GeTe (space group R3m), polar rhombohedral structure, in uniaxial strain normal to (10-10), lateral lattice held by r²SCAN -> distance between the Ge-Te neighbours that the load stretches most (at 3.8% tensile strain) 2.971 Å, distance between the Ge-Te neighbours that the load stretches most (at 4.5% tensile strain) 3.046 Å, distance between the Ge-Te neighbours that the load stretches most (at 6% tensile strain) 3.141 Å